{"formula": "TiN(111), with a full layer of O in the places of the next N, and H on one O in three, carrying the product of O-H* + Ru(EtCp)(NC4H4) → O-Ru(EtCp)* + pyrrole", "case": "H2 adsorbed, supercell area 0.93 nm², p_gas = 10 Pa", "xc": "transition-state theory on optB88-vdW//r2SCAN+rVV10", "remark": "not checked against measurements; the precursor's own reaction is doubtful", "log10 of the equilibrium site occupancy (fraction of sites) by the intact molecule at 250 °C, neglecting reactions": -7.4}
{"formula": "Mo(110), with half a layer of O in threefold hollows (2×1)", "case": "reaction Ru(EtCp)2 → C14H17Ru* + H* (by C-H scission, on the surface's metal atoms; Ru(EtCp)2 = bis(ethylcyclopentadienyl)ruthenium) at a full inhibitor layer of butanethiol (bound by BuSH → C4H9S* + ½ H2; 5.0 per nm²), less one molecule per cell,, 1.82 nm² cell, gas at 10 Pa", "xc": "transition-state theory on rev-vdW-DF2//r2SCAN+rVV10", "remark": "not checked against measurements; an unconfirmed saddle; the reference layer relaxed to a lower form; with estimated vibrations", "activation energy of the reaction from the adsorbed state, from the local Arrhenius slope at 250 °C [eV]": 2.12, "log10 k_fwd (k_fwd in s⁻¹, adsorbed reactant) at 250 °C": -7.0, "log10 γ (γ = reaction probability per collision) at 250 °C": -21.2}
{"formula": "Cu(110) (clean surface)", "case": "reaction Ru(tmm)(CO)3 → Ru(CO)3* + tmm* (Ru(tmm)(CO)3 = tricarbonyl(trimethylenemethane)ruthenium), supercell area 1.08 nm², p_gas = 10 Pa", "xc": "transition-state theory on optB88-vdW//r2SCAN+rVV10", "remark": "r2SCAN+rVV10 missed its lab check on sticking probabilities; a higher saddle may lie on the way; crowded by its periodic images; the adsorbed molecule has a nearly broken bond", "activation energy of the reaction from the adsorbed state, from the local Arrhenius slope at 250 °C [eV]": 0.28, "log10 k_fwd (k_fwd in s⁻¹, adsorbed reactant) at 250 °C": 11.0, "log10 of the forward rate per site in s⁻¹ at 250 °C, ignoring the reverse reaction": 4.2}
{"formula": "GaN(0001), with OH on three in four of the top Ga atoms and H2O on the rest", "case": "inhibitor layer of aniline (bound by aniline + OH* → C6H6N* + H2O), 1.05 nm² cell", "xc": "HSE06-D3(BJ)//r2SCAN+rVV10", "remark": "r2SCAN+rVV10 missed its lab check on layers' densities and losses; sensitive to the site; some protons have moved; the slab has a lower form; this layer may not form", "ΔE per molecule added, θ = 0 → 1 nm⁻² [eV]": -0.06}
{"formula": "bare W(110)", "case": "reaction C3H7O* → C3H7* + O* at a full inhibitor layer of isopropanol (bound by iPrOH → C3H7O* + ½ H2; 4.0 per nm²), 1.48 nm² cell", "xc": "optB88-vdW//r2SCAN+rVV10", "remark": "r2SCAN+rVV10 missed its lab check on layers' densities and losses; the products may lie far above their lowest places", "reaction energy excluding product desorption [eV]": -0.61}
{"formula": "SiO2(101) (α-cristobalite, NH2 coverage 4.9 nm⁻²)", "case": "reaction N-H* + Hf(NEtMe)4 → N-Hf(NEtMe)3* + HNEtMe (Hf(NEtMe)4 = tetrakis(ethylmethylamido)hafnium), slab cell with a surface area of 1.63 nm²", "xc": "r2SCAN+rVV10", "remark": "the slab has a lower form; the surface is metastable, as it has a lower form", "dTS(H–N) of the bond formed in the reaction [angstrom]": 1.35, "dTS(Hf–N) of the bond formed in the reaction [angstrom]": 2.43, "N–H separation at the saddle point for the bond that breaks [angstrom]": 1.27, "Hf–N separation at the saddle point for the bond that breaks [angstrom]": 2.26, "lower bound on the imaginary frequency along the reaction coordinate at the transition state [cm^-1]": 1160, "zero-point energy difference between the transition state and the separated reactants [eV]": -0.01}
{"formula": "hydroxylated monoclinic HfO2(-111) surface with 2.3 terminal and 2.3 bridging OH groups per nm²", "case": "tetrakis(ethylmethylamido)hafnium adsorbed, slab cell with a surface area of 1.31 nm²", "xc": "transition-state theory on optB88-vdW//r2SCAN+rVV10", "remark": "not checked against measurements", "Arrhenius activation energy Ea,des for desorption of the intact molecule, T = 250 °C [eV]": 2.06, "log10 of the molecular desorption rate constant in s⁻¹ at 150 °C": 0.7, "log10 of the molecular desorption rate constant in s⁻¹ at 250 °C": 5.4, "log10 of the molecular desorption rate constant in s⁻¹ at 350 °C": 8.5, "log10 of the molecular desorption rate constant in s⁻¹ at 450 °C": 10.8}
{"formula": "clean WC(0001) (W-terminated)", "case": "reaction Hf(NMe2)4 → C8H23HfN4* + H* (by C-H scission; Hf(NMe2)4 = tetrakis(dimethylamido)hafnium) at a full inhibitor layer of aniline (bound by aniline → C6H6N* + ½ H2; 3.4 per nm²), less one molecule per cell,, supercell area 0.88 nm², p_gas = 10 Pa", "xc": "transition-state theory on rev-vdW-DF2//r2SCAN+rVV10", "remark": "not checked against measurements; the layer has a lower form; with estimated vibrations", "log10 of the backward rate constant (s⁻¹) at 250 °C": 8.9, "log10 γ (γ = reaction probability per collision) at 250 °C": -4.3}
{"formula": "bare Ru(0001) versus amorphous SiO2 with 4.1 Si-CH3 per nm²", "case": "initial uptake of (1-ethyl-1,4-cyclohexadiene)(ethylbenzene)ruthenium with no inhibitor, partial pressure of the precursor: 10 Pa", "xc": "transition-state theory on optB88-vdW//r2SCAN+rVV10 (no better than guessing on published processes)", "remark": "r2SCAN+rVV10 missed its lab check on sticking probabilities; first steps on ideal surfaces, not a film's selectivity; one patch of a glass that a learned potential made; the slab may have a lower form; this approach missed its lab check on selectivity; uptake on Ru(0001) may be too high; uptake on methylated SiO2 is rough", "log10 of the uptake rate on Ru(0001) over that on methylated SiO2 (150 °C)": 31.1, "log10 of the uptake rate on Ru(0001) over that on methylated SiO2 (250 °C)": 26.6, "log10 of the uptake rate on Ru(0001) over that on methylated SiO2 (350 °C)": 23.6}
{"formula": "amorphous Si3N4 with 4.3 NH2 and 4.3 NH per nm²", "case": "reaction N-H* + Ru(EtCp)2 → N-Ru(EtCp)* + EtCpH (Ru(EtCp)2 = bis(ethylcyclopentadienyl)ruthenium) at a full inhibitor layer of pinacolborane (bound by HBpin + H* → BC6H12O2* + H2; 1.7 per nm²), 1.16 nm² cell", "xc": "ωB97M-V//r2SCAN+rVV10", "remark": "not checked against measurements; its edge-sharing tetrahedra may be unusually reactive; one patch of a glass that a learned potential made; the slab has a lower form", "ETS relative to the separated reactants [eV]": 2.13, "activation barrier from the adsorbed state [eV]": 3.03, "increase in TS energy caused by the inhibitor, relative to the uninhibited surface, each at its best site [eV]": 0.14, "reaction energy from the separated reactants to the adsorbed products [eV]": 1.49, "reaction energy from the separated reactants to the separated products [eV]": 2.64}
{"formula": "amorphous MoO3 with 4.1 × 10¹⁴ OH/cm² (model of Mo native oxide)", "case": "H2O adsorbed on a full inhibitor layer of 3-hexyne (bound by hexyne + H* → C6H11*; 2.7 per nm²), slab cell with a surface area of 1.46 nm²", "xc": "transition-state theory on HSE06-D3(BJ)//r2SCAN+rVV10", "remark": "r2SCAN+rVV10 missed its lab check on layers' densities and losses; one patch of a glass that a learned potential made", "Arrhenius activation energy Ea,des for desorption of the intact molecule, T = 250 °C [eV]": 0.64, "log10 of the molecular desorption rate constant in s⁻¹ at 150 °C": 8.9, "log10 of the molecular desorption rate constant in s⁻¹ at 250 °C": 10.4, "log10 of the molecular desorption rate constant in s⁻¹ at 350 °C": 11.4, "log10 of the molecular desorption rate constant in s⁻¹ at 450 °C": 12.1}
{"formula": "amorphous WO3 with 4.1 OH per nm² (a model of tungsten's native oxide), carrying the product of O-H* + Ru(cymene)(chd) → O-Ru(chd)(cymene·H)*", "case": "H2 adsorbed, supercell area 1.46 nm², p_gas = 10 Pa", "xc": "transition-state theory on optB88-vdW//r2SCAN+rVV10", "remark": "not checked against measurements; one patch of a glass that a learned potential made", "log10 of the equilibrium site occupancy (fraction of sites) by the intact molecule at 250 °C, neglecting reactions": -6.8}
{"formula": "clean C54-TiSi2(001)", "case": "H2O adsorbed on a full inhibitor layer of butanethiol (bound by BuSH → C4H9S* + H*; 5.1 per nm²), supercell area 1.57 nm², p_gas = 10 Pa", "xc": "transition-state theory on r2SCAN+rVV10", "remark": "this method missed its lab check on layers' densities and losses; the slab has a lower form", "log10 of the equilibrium site occupancy (fraction of sites) by the intact molecule at 250 °C, neglecting reactions": -9.1}
{"formula": "wurtzite-type CoO(0001) surface with a bridging OH coverage of 5.7 nm⁻² (model of the native oxide of Co)", "case": "HfCl4 adsorbed on a full inhibitor layer of acetylacetone (enol) (bound by Hacac + OH* → C5H7O2* + H2O; 2.8 per nm²), less one molecule per cell,, slab cell with a surface area of 1.40 nm²", "xc": "HSE06-D3(BJ)//r2SCAN+rVV10", "remark": "not checked against measurements; includes a rearrangement of the surface", "non-dissociative adsorption energy (negative if bound) [eV]": -3.73}
{"formula": "Ru(0001) (clean surface)", "case": "reaction Rh(acac)3 → Rh(acac)2* + acac* (Rh(acac)3 = tris(acetylacetonato)rhodium), slab cell with a surface area of 1.57 nm²", "xc": "r2SCAN+rVV10", "remark": "not checked against measurements", "reaction energy from the separated reactants to the adsorbed products [eV]": -4.51}
{"formula": "bare cubic TaN(100), distorted", "case": "bis(ethylbenzene)molybdenum adsorbed, 1.54 nm² cell", "xc": "transition-state theory on r2SCAN+rVV10", "remark": "not checked against measurements; a structure isn't fully relaxed; the adsorbed molecule has a nearly broken bond; the ideal slab's distortion is peculiar to this cell", "Arrhenius activation energy Ea,des for desorption of the intact molecule, T = 250 °C [eV]": 1.62, "log10 of the desorption prefactor of the molecularly adsorbed species in s⁻¹ at 250 °C": 19.1, "log10 of the molecular desorption rate constant in s⁻¹ at 150 °C": -0.2, "log10 of the molecular desorption rate constant in s⁻¹ at 250 °C": 3.6, "log10 of the molecular desorption rate constant in s⁻¹ at 350 °C": 6.0, "log10 of the molecular desorption rate constant in s⁻¹ at 450 °C": 7.8}
{"formula": "hydroxylated monoclinic ZrO2(-111), with 4.5 bridging OH per nm², carrying the product of O-H* + Ru(PhEt)(Et-chd) → O-Ru(PhEt)(Et-chd·H)*", "case": "reaction Ru(PhEt)(Et-chd·H)* + H2 → Ru(Et-chd·H)(H2)* + PhEt (with further changes of bonds, with the co-reactant's H-H bond parted), slab cell with a surface area of 1.33 nm²", "xc": "r2SCAN+rVV10", "remark": "not checked against measurements; other bonds change too", "reaction energy from the separated reactants to the adsorbed products [eV]": -0.45, "reaction energy from the separated reactants to the separated products [eV]": 0.29, "product desorption energy [eV]": 0.73}
{"formula": "Si(100)-(2×1), with one H on each dimer atom, carrying the product of Mo(MeCp)(CO)2(NO) → Mo(MeCp)(CO)(NO)* + CO", "case": "H2 adsorbed, supercell area 1.18 nm², p_gas = 10 Pa", "xc": "transition-state theory on r2SCAN+rVV10", "remark": "not checked against measurements", "log10 of the equilibrium site occupancy (fraction of sites) by the intact molecule at 250 °C, neglecting reactions": -6.9}
{"formula": "Co(0001) (clean surface)", "case": "MoCl5 adsorbed on a full inhibitor layer of butanethiol (bound by BuSH → C4H9S* + ½ H2; 6.1 per nm²), slab cell with a surface area of 1.47 nm²", "xc": "transition-state theory on r2SCAN+rVV10", "remark": "not checked against measurements; the adsorbed precursor is ionized, so this holds only at about one per cell; with estimated vibrations", "Arrhenius activation energy Ea,des for desorption of the intact molecule, T = 400 °C [eV]": 1.08, "log10 of the molecular desorption rate constant in s⁻¹ at 250 °C": 6.4, "log10 of the molecular desorption rate constant in s⁻¹ at 400 °C": 8.7, "log10 of the molecular desorption rate constant in s⁻¹ at 550 °C": 10.2}
{"formula": "bare amorphous Al2O3", "case": "reaction [C6H5N]H* + Ru(EtCp)2 → [C6H5N]Ru(EtCp)* + EtCpH (Ru(EtCp)2 = bis(ethylcyclopentadienyl)ruthenium) at a full inhibitor layer of aniline (bound by aniline → C6H6N* + H*; 2.7 per nm²), less one molecule per cell,, 1.11 nm² cell, gas at 10 Pa", "xc": "transition-state theory on HSE06-D3(BJ)//r2SCAN+rVV10", "remark": "not checked against measurements; crowded by its periodic images; one patch of a glass that a learned potential made; with estimated vibrations", "lg(r_net / s⁻¹) per site, competing pathways excluded, T = 150 °C": -33.2, "lg(r_net / s⁻¹) per site, competing pathways excluded, T = 250 °C": -25.5, "lg(r_net / s⁻¹) per site, competing pathways excluded, T = 350 °C": -21.5}
{"formula": "clean CoSi2(111) terminated by a Si-Co-Si trilayer", "case": "inhibitor layer of aniline (bound by aniline → C6H6N* + H*), slab cell with a surface area of 1.10 nm²", "xc": "RPBE//r2SCAN+rVV10", "remark": "r2SCAN+rVV10 missed its lab check on layers' densities and losses", "saturation coverage, until sites run out or further molecules gain over 0.6 eV less than the first [molecules per nm²]": 2.7}
{"formula": "bare NiSi(010), in the setting Pnma, whose b is the shortest axis", "case": "reaction MoO2Cl2 → MoOCl2* + O* at a full inhibitor layer of butanethiol (bound by BuSH → C4H9S* + H*; 4.4 per nm²), 1.13 nm² cell", "xc": "r2SCAN+rVV10", "remark": "not checked against measurements; from a constrained structure, not a true saddle; the slab has a lower form", "ETS relative to the separated reactants [eV]": -0.17, "increase in TS energy caused by the inhibitor, relative to the uninhibited surface, each at its best site [eV]": 2.28}
{"formula": "Si(110) with one H on each top Si atom versus amorphous SiO2 with 4.1 OH per nm²", "case": "initial uptake of bis(cyclopentadienyl)ruthenium with no inhibitor, partial pressure of the precursor: 10 Pa", "xc": "transition-state theory on optB88-vdW//r2SCAN+rVV10 (no better than guessing on published processes)", "remark": "r2SCAN+rVV10 missed its lab check on sticking probabilities; first steps on ideal surfaces, not a film's selectivity; one patch of a glass that a learned potential made; the slab has a lower form; this approach missed its lab check on selectivity", "base-10 logarithm of the uptake rate on H-passivated Si(110) divided by that on SiO2 at 150 °C": -9.1, "base-10 logarithm of the uptake rate on H-passivated Si(110) divided by that on SiO2 at 250 °C": -8.0, "base-10 logarithm of the uptake rate on H-passivated Si(110) divided by that on SiO2 at 350 °C": -7.3}
{"formula": "Ru(chd)(CO)2*-decorated amorphous Ta2O5 (4.7 OH per nm²), made by Ru(chd)(CO)3 → Ru(chd)(CO)2* + CO", "case": "H2 adsorbed, slab cell with a surface area of 1.27 nm²", "xc": "HSE06-D3(BJ)//r2SCAN+rVV10", "remark": "not checked against measurements; one patch of a glass that a learned potential made; the precursor's own reaction is doubtful; the slab has a lower form", "non-dissociative adsorption energy (negative if bound) [eV]": -0.12}